At the r2SCAN+rVV10 level, dihafnium silicide (101) on top of magnesium germanium nitride (010), fit 2 shows a shortest nearest-neighbor distance across the interface of 1.83 angstrom and an interface dipole of 0.0276 eV. At the r2SCAN+rVV10 with HSE06 band edges level, P-3m1 CaO2H2(0001) on R-3m NiBr2(0001) shows a band offset VBM(CaO₂H₂) − VBM(NiBr₂) of 1.03 eV and a band offset CBM(CaO₂H₂) − CBM(NiBr₂) of 3.89 eV. At the r2SCAN+rVV10 with HSE06 band edges level, a film of sodium fluoride (100) on gadolinium niobate (110) (remark: 4f levels left out) shows a band offset VBM(NaF) − VBM(GdNbO₄) of -2.90 eV and a band offset CBM(NaF) − CBM(GdNbO₄) of 0.746 eV. According to r2SCAN+rVV10, single-layer zirconium nitride chloride on a zirconium (0001) electrode (remark: the sheet didn't stay whole) has an unrelaxed work of separation W_sep of 1.30 J m-2, an interlayer distance of 2.48 angstrom, a work function Φ of the contact of 4.39 eV and a vacuum level shift on adding the 2D layer of 0.00464 eV. At the HSE06 + spin-orbit coupling level, Ge/MgS on GaAs(110) shows a band offset VBM(Ge) − VBM(MgS) of 3.32 eV, a computed bandgap of Ge of 0.711 eV and a computed bandgap of MgS of 4.53 eV. At the PBE0 level, NH₄NaLi₂Lu₃Be₂F₁₇ (No. 146) shows a net spin moment of 0.00 μ_B/atom. At the DFT (r2SCAN) level, Zr₈Te (No. 187) shows a ρ_calc of 6.87 g/cm³, a decomposition energy ΔEd (compound minus competing phases) of 145 meV per atom, a cohesive energy per atom of 5.42 eV/atom and a density of states at the Fermi level of 0.65 per eV per atom. At the r2SCAN+rVV10 with HSE06 band edges level, a film of calcium cyanamide (01-12) on cadmium cyanamide (01-12) shows a band offset VBM(CaCN₂) − VBM(CdCN₂) of -0.357 eV and a band offset CBM(CaCN₂) − CBM(CdCN₂) of 0.900 eV.